* MgO (space group Fm-3m, No. 225), N_{O}-N_{O} pair, charge +3, spin 1/2, about C2v symmetry, nucleus: Mg with 5 O at 1.97 to 2.13 Å and 1 N at 2.17 Å, 2.17 Å from the atom with the most spin, mean of 2 alike: HSE06 (remark: the isotropic part lacks core polarization) isotropic ²⁵Mg hyperfine coupling a -5.70 MHz, axial ²⁵Mg hyperfine coupling b (A∥ = a + 2b) -1.07 MHz